Computed values

bare TiN(100), reaction RuO4 → RuO3* + O* at a full inhibitor layer of iodoethane (bound by EtI → C2H5* + I*; 1.7 per nm²), less one molecule per cell,, 1.78 nm² cell, gas at 10 Pa; transition-state theory on rev-vdW-DF2//r²SCAN+rVV10 (remark: not checked against measurements; from a constrained structure, not a true saddle; its electronic state is in doubt; no saddle was found; with estimated vibrations); log10 of the reaction probability per collision (250 °C): 0.0
pristine W(110), reaction Si2Cl6 → Si(SiCl3)Cl2* + Cl* at a full inhibitor layer of (dimethylamino)trimethylsilane (bound by SiMe3(NMe2) → SiC5H14N* + ½ H2; 2.0 per nm²), 1.48 nm² cell, gas at 10 Pa; transition-state theory on optB88-vdW//r²SCAN+rVV10 (remark: not checked against measurements; from a constrained structure, not a true saddle; the inhibitors move aside, over an unknown barrier; the top may be a constrained point on the way into the layer; with estimated vibrations); log10 of the reaction probability per collision (400 °C): -7.5
pristine Mo(110), reaction AlCl3 → AlCl2* + Cl* at a full inhibitor layer of (dimethylamino)trimethylsilane (bound by SiMe3(NMe2) → SiC5H14N* + ½ H2; 2.0 per nm²), 1.54 nm² cell, gas at 10 Pa; transition-state theory on optB88-vdW//r²SCAN+rVV10 (remark: not checked against measurements; a higher saddle may lie on the way; the inhibitors move aside, over an unknown barrier; with estimated vibrations); log10 of the reaction probability per collision (250 °C): 0.0
amorphous SiO<sub>2</sub> with 4.1 OH/nm², reaction O-H* + Ni(dmap)2 → O-Ni(dmap)* + Hdmap (Ni(dmap)2 = bis(1-dimethylamino-2-propoxo)nickel) at a full inhibitor layer of (dimethylamino)trimethylsilane (bound by SiMe3(NMe2) + H* → SiC3H9* + C2H7N; 2.8 per nm²), less one molecule per cell,, 1.45 nm² cell, gas at 10 Pa; transition-state theory on HSE06-D3(BJ)//r²SCAN+rVV10 (remark: not checked against measurements; no saddle was found; one patch of a glass that a learned potential made; the products lie above the transition state; the slab has a lower form; with estimated vibrations); log10 of the reaction probability per collision (250 °C): -3.4